{"compound": "Si0.5Ge0.5(100)-(2×1), with one Cl on each dimer atom", "system": "etch step Cl2(g) → 2 Cl (together on the site's own Si), with the surface's Ge-Si (the named bond) and Si-Cl parted (the first reaction of Cl2 near the Si-Ge back bond of (*Ge)(*Si)SiCl2; once the site has reacted with 1 Cl2), surface unit cell of 1.22 nm²", "method": "r2SCAN+rVV10", "remark": "includes the strain of a crowded layer; one random arrangement of the alloy", "ΔE_ZPE for the barrier measured from the adsorbed state [eV]": -0.01, "zero-point energy correction to the transition-state energy, relative to the separated reactants [eV]": 0.00, "zero-point vibrational energy correction to the adsorption energy before reaction [eV]": 0.01, "ZPVE correction to ΔE_rxn (product relative to separated reactants) [eV]": 0.04}